Simulation summary

VNbTi2N4 (space group Cmmm) by DFT-PBEsol (remark: without LO-TO splitting) => highest Γ-point phonon frequency 605 cm-1